Compound  Symmetry  Case  Theory  Formation enthalpy [eV]
PtPd<sub>9</sub>Ag<sub>2</sub>  P4/mmm, #123  neutral antisite silver on the palladium sublattice (site 4 of 4), 24-atom cell, chemical potentials of the pure elements  r2SCAN meta-GGA  -0.1